trigonal In6P3AsSb2 in P3m1, under uniaxial strain of -1.5% in the [1-100] direction by SG4 (remark: without LO-TO splitting) -> highest-frequency Γ mode without LO–TO splitting 314 cm^-1
monoclinic LaNi intermetallic in C2/m by HSE12 -> calculated VBM–CBM gap 0.00 eV [measured: LaNi (Cmcm): band gap 0 eV (a metal, no gap)]